Calculated properties

formula & space group & method & remark & result \\
\hline
CdBiO$_2$F & P2$_1$/m & rev-vdW-DF2 & - & volume 16.6 Å³ per atom \\
Ca$_3$Mg$_6$Sb$_2$NAs$_3$ & P31m & TPSS & doubtful: it includes the strain energy of another functional's geometry & energy of formation -0.86 eV per atom \\